Calculated properties

According to r2SCAN meta-GGA, Sr3RuO5 (P4/mbm) has an average volume per atom of 14.6 Å^3/atom.